half-Heusler BiLuPt; DFT-r2SCAN; cell volume per atom 24.3 Å³ per atom
rhombohedral FeO6Rb2Ru [#160]; DFT-PBEsol; computed electronic band gap 0.00 eV
trigonal ordered SnS1.5Te0.5 [#164], +0.5% biaxial strain in the (0001) plane; SevenNet-0+D3(BJ) (machine-learned potential); lowest optical phonon frequency at Γ (imaginary shown as negative) 47.46 cm⁻¹
trigonal GeS3Se3Zr2 [#156], +1.5% biaxial strain in the (10-10) plane, other dimensions held; r2SCAN+rVV10; lowest optical phonon frequency at Γ (imaginary shown as negative) 19.31 cm⁻¹